First-principles data

Compound & Theory & Remark & Single-path hopping rate in the most favorable direction at 25 °C [s⁻¹] & Single-path hopping rate in the most favorable direction at 100 °C [s⁻¹] & Single-path hopping rate in the most favorable direction at 250 °C [s⁻¹] & Single-path hopping rate in the most favorable direction at 400 °C [s⁻¹] \\
\hline
isolated Co atom adsorbed on Ru(0001) covered by two pseudomorphic Mo overlayers & transition-state theory on RPBE with r2SCAN+rVV10's prefactor & not checked against measurements; functionals disagree on its spin; the added element's arrangement is assumed & 3.5e+08 & 2e+09 & 1.4e+10 & 4.3e+10 \\
single Mn atom adsorbed on clean TiC(100) & transition-state theory on r2SCAN+rVV10 & this method missed its lab check on barriers; functionals disagree on its spin & 2.9e+07 & 2.4e+08 & 2.7e+09 & 1e+10 \\